Calculated properties

Task: estimate the r²SCAN result for BeHgPbSe4 (I-4).
Answer: elastic constant C13 31.69 GPa, elastic constant C33 51.08 GPa, elastic constant C44 25.04 GPa, Poisson's ratio (Hill average) 0.301, longitudinal speed of sound in a polycrystal 3.001 km/s and transverse speed of sound in a polycrystal 1.602 km/s

Q: What does PET-OMat-S (machine-learned potential) give for La2MnO4 (I4/mmm)?
A: The volume is 15 Å³ per atom.

Task: estimate the rev-vdW-DF2 result for WOBr2I2 (P-1).
Answer: volume 28 Å³ per atom

Q: What does r²SCAN give for Nb4C5 (I4/m)?
A: The density of states within about 0.2 eV of the Fermi level is 0.378 states/eV per atom.